compound, space group, system, theory, result
ordered Sc0.75In0.25N, I4/mmm, +2% uniaxial strain along [001], PET-OMAD-S (machine-learned potential), "elastic strain energy 3.693 meV atom⁻¹; σ (uniaxial, tension positive) 5.083 GPa"
Ta2Mo2CN, Imm2, -, HSE12s, theoretical bandgap 0.00 eV
Ba2AgCuP2, P-6m2, -, r²SCAN+rVV10, ΔH_f -0.87 eV/atom
Be5Pt, F-43m, -1.2% biaxial strain in the (001) plane, HSE12, theoretical bandgap 0.42 eV